| crystal | symmetry | case | theory | net magnetic moment μ [μB per atom] |
|---|---|---|---|---|
| ScCuMn2S4 | P4/mmm | at 4 GPa | DFT-PBE | 0.29 |
| orthorhombic SrMn₂O₄ | #70 | in the unit cell of CaMn₂O₄ | WC | 0.00 |
| tetragonal Fe₂CoNi | #123 | - | revPBE | 1.95 |
| orthorhombic MnPdCoNi₅ | #25 | - | DFT-PBEsol | 1.00 |